First-principles data

TaNbSi (No. 69), (110) face, t_film = 8.8 Å | HISS+SOC | work function 3.96 eV
SrCa4Mg (P4/mmm), (101) surface, 11.6 Å film | HSE06 | work function 2.81 eV